Computed values

Task: estimate the DFT-PBE result for LiNaTe [P4/nmm, tetragonal].
Answer: calculated minimum vertical band gap 2.255 eV

Q: What does DFT-PBE give for NbGe2 [I4/mmm] (started as Immm)?
A: The cell volume per atom is 16.5 Å^3/atom.

Q: What does DFT-r2SCAN give for hafnium titanate [Pc, monoclinic] (uniaxial [001] strain of +1.5%)?
A: The m_h* (harmonic average over directions) is 1.199 m0, the elastic strain energy is 2.328 meV per atom and the σ_uniaxial (tensile > 0) is 4.908 GPa.

Task: estimate the PBE+D3(BJ) result for ReMoS2Te2 [P3m1, trigonal] ((0001) in-plane biaxial strain of +0.5%).
Answer: cell volume per atom 20.3 Å^3/atom

Q: What does DFT-r2SCAN give for NbSc2SrO6 [R32, rhombohedral]?
A: The formation energy per atom is -3.14 eV per atom.

Q: What does PBE+D4 give for InBiO2Se [I4mm, tetragonal] (remark: doubtful: it includes the strain energy of another functional's geometry)?
A: The formation energy per atom is -1.00 eV per atom.

Q: What does rev-vdW-DF2 give for Ga2PI [P3m1]?
A: The calculated band gap is 0.00 eV.

Q: What does PBE0@PBE give for a sheet of PtSn2S3Se3?
A: The calculated minimum vertical band gap is 2.566 eV.

Q: What does DFT-PBEsol give for L10 CuNi?
A: The c-axis resistivity–mean free path product is 8.898 10⁻¹⁶ Ω m².

Task: estimate the DFT-PBEsol result for VHfS4 [P-4m2, tetragonal].
Answer: cell volume per atom 18.0 Å^3/atom

Task: estimate the MACE-MPA-0 (machine-learned potential) result for Sn2TiSiO8 [P-1, triclinic] (remark: without LO-TO splitting).
Answer: highest-frequency Γ mode without LO–TO splitting 781 cm^-1

Task: estimate the optB88-vdW result for PbGaIn2Sr2 [P3m1, trigonal] (remark: doubtful: it includes the strain energy of another functional's geometry).
Answer: formation energy per atom -0.45 eV per atom